Computed values

r2SCAN+rVV10 run on Cd2Sn2As3P (space group C2), at 300 K finished: κ_lat (a axis) = 8.7 W m-1 K-1, κ_L along b = 8.2 W m-1 K-1, lattice thermal conductivity along [001] = 7.9 W m-1 K-1
r2SCAN+rVV10 run on monoclinic HfMnSe₄ (space group P2/m, monoclinic), at T = 300 K finished: κ_L = 5.2 W m-1 K-1, isotopically pure lattice thermal conductivity = 5.2 W m-1 K-1, lattice thermal conductivity of a polycrystal with 100 nm grains = 3.2 W m-1 K-1, lattice component of thermal diffusivity = 3.0 mm²/s, heat capacity at constant volume (C_v) = 1.70 MJ/(m³ K), heat-capacity-weighted phonon–phonon linewidth in per cent of frequency = 1.8
r2SCAN+U run on trigonal FeGaO₆Ru (space group P3̄1c, trigonal), at T = 600 K (remark: metallic, and in good metals electrons carry most of the heat; the lattice part leaves out scattering by electrons, so may be too high) finished: κ_L = 2.7 W m-1 K-1, isotopically pure lattice thermal conductivity = 2.7 W m-1 K-1, lattice thermal conductivity of a polycrystal with 100 nm grains = 2.3 W m-1 K-1, lattice component of thermal diffusivity = 0.71 mm²/s, heat capacity at constant volume (C_v) = 3.75 MJ/(m³ K), heat-capacity-weighted phonon–phonon linewidth in per cent of frequency = 5.4
DFT (r2SCAN) run on rhombohedral CdO₆PtSr₃ (space group R3̄c, rhombohedral), at T = 300 K finished: κ_lat (a axis) = 3.7 W m-1 K-1, κ_L along b = 3.7 W m-1 K-1, lattice thermal conductivity along [001] = 5.7 W m-1 K-1
r2SCAN+U run on BaSr2Mn2Si4O14 (space group C2), at 300 K finished: κ_L = 3.2 W m-1 K-1, isotopically pure lattice thermal conductivity = 3.2 W m-1 K-1, lattice thermal conductivity of a polycrystal with 100 nm grains = 2.3 W m-1 K-1, lattice component of thermal diffusivity = 1.4 mm²/s, heat capacity at constant volume (C_v) = 2.25 MJ/(m³ K), heat-capacity-weighted phonon–phonon linewidth in per cent of frequency = 1.8
r2SCAN+U run on WMoF6 (space group R-3), at 300 K finished: κ_lat (a axis) = 5.7 W m-1 K-1, κ_L along b = 5.7 W m-1 K-1, lattice thermal conductivity along [001] = 8.9 W m-1 K-1
DFT (r2SCAN) run on tetragonal BeHg₃S₄ (space group I4̄2m, tetragonal), at T = 300 K finished: κ_L = 0.61 W m-1 K-1, isotopically pure lattice thermal conductivity = 0.61 W m-1 K-1, lattice thermal conductivity of a polycrystal with 100 nm grains = 0.52 W m-1 K-1, lattice component of thermal diffusivity = 0.37 mm²/s, heat capacity at constant volume (C_v) = 1.66 MJ/(m³ K), heat-capacity-weighted phonon–phonon linewidth in per cent of frequency = 7.8
DFT (r2SCAN) run on rhombohedral BeS₄Zn₃ (space group R3m, rhombohedral), at T = 600 K finished: κ_lat (a axis) = 8.2 W m-1 K-1, κ_L along b = 8.2 W m-1 K-1, lattice thermal conductivity along [001] = 7.3 W m-1 K-1
DFT (r2SCAN) run on LBO (lithium triborate), at T = 300 K finished: κ_L = 5.7 W m-1 K-1, isotopically pure lattice thermal conductivity = 5.8 W m-1 K-1, lattice thermal conductivity of a polycrystal with 100 nm grains = 4.1 W m-1 K-1, lattice component of thermal diffusivity = 2.3 mm²/s, heat capacity at constant volume (C_v) = 2.42 MJ/(m³ K), heat-capacity-weighted phonon–phonon linewidth in per cent of frequency = 1.6 [measured: thermal conductivity = 3.5 W/(m K) (single crystal)]
DFT (r2SCAN) run on RbSm2CuS4 (space group Cmcm), at 600 K finished: κ_L = 1.3 W m-1 K-1, isotopically pure lattice thermal conductivity = 1.3 W m-1 K-1, lattice thermal conductivity of a polycrystal with 100 nm grains = 1.1 W m-1 K-1, lattice component of thermal diffusivity = 0.79 mm²/s, heat capacity at constant volume (C_v) = 1.66 MJ/(m³ K), heat-capacity-weighted phonon–phonon linewidth in per cent of frequency = 5.2
r2SCAN+rVV10 run on BaAu2GeSe3S (space group P1), at 300 K finished: κ_L = 0.93 W m-1 K-1, isotopically pure lattice thermal conductivity = 0.93 W m-1 K-1, lattice thermal conductivity of a polycrystal with 100 nm grains = 0.74 W m-1 K-1, lattice component of thermal diffusivity = 0.63 mm²/s, heat capacity at constant volume (C_v) = 1.47 MJ/(m³ K), heat-capacity-weighted phonon–phonon linewidth in per cent of frequency = 3.3
DFT (r2SCAN) run on BaZnOS (space group Cmcm), at 300 K finished: κ_L = 3.3 W m-1 K-1, isotopically pure lattice thermal conductivity = 3.3 W m-1 K-1, lattice thermal conductivity of a polycrystal with 100 nm grains = 2.3 W m-1 K-1, lattice component of thermal diffusivity = 1.7 mm²/s, heat capacity at constant volume (C_v) = 1.92 MJ/(m³ K), heat-capacity-weighted phonon–phonon linewidth in per cent of frequency = 3.2